At the RPBE ΔSCF on r2SCAN+rVV10 geometries level, a surface Mo atom (bonded to 10 Mo, and to N and Si of the adsorbate; 0.1 Å above the adsorbate-free surface's top heavy atom; one of 2 alike) beside intact adsorbed SiH2(NEt2)2 on clean Mo(110) surface (coverage 0.65 per nm²) (remark: its lab check passed, but had no case like this; at best metastable, as a reacted form is lower) shows a Mo 3d5/2 core-level binding energy relative to E$_{F}$ (calibrated against one experimental peak) of 227.82 eV and a molybdenum 3d5/2 core-electron binding energy shift (ΔCEBE) from the same level in the substrate of -0.08 eV. According to r2SCAN ΔSCF on r2SCAN+rVV10 geometries, a Mo atom (bonded to O and 4 Cl, and to Si and Co of the surface) of intact adsorbed MoOCl4 on (111)-oriented CoSi$_{2}$ with a bare surface ending in the atomic planes Si, Co, Si (coverage 0.91 per nm²) (remark: its lab check passed, but had no case like this; partly dissociated, with a bond stretched by over 18%; its calibration, in a metal, may not carry over; at best metastable, as a reacted form is lower; about the mean of a spin-split line; less sure for a transition metal in a compound) has a Mo 3d5/2 core-level binding energy relative to E$_{F}$ (calibrated against one experimental peak) of 228.46 eV.